First-principles data

formula; case; method; remark; activation energy from the adsorbed state [eV]; transition-state energy relative to the separated reactants [eV]; reverse activation energy relative to the adsorbed products [eV]; effective barrier with desorption included (largest climb from any state to a later one along the reaction path) [eV]
hydroxylated α-cristobalite SiO₂(101) (single silanols, 4.9 OH/nm²); reaction O-H* + GeCl4 → O-GeCl3* + HCl (first ligand exchange), simulation cell of area 1.63 nm²; HSE06-D3(BJ)//r2SCAN+rVV10 with a CCSD(T) cluster correction; "r2SCAN+rVV10 missed its lab check on barriers; a higher saddle may lie on the way"; 0.92; 0.44; 1.05; 0.92